When Rh on In's site in bixbyite In2O3 in Ia-3 (charge +1, spin 1/2, on the In site with 6 O at a mean 2.18 Å, about Ci symmetry, nucleus: In with 6 O at 2.13 to 2.24 Å, 3.34 Å from the atom with the most spin, mean of 2 alike) is calculated with PBEsol on HSE06 geometries (remark: the isotropic part lacks core polarization), the isotropic ¹¹⁵In hyperfine coupling a is -25.2 MHz and the axial ¹¹⁵In hyperfine coupling b (A∥ = a + 2b) is 0.28 MHz.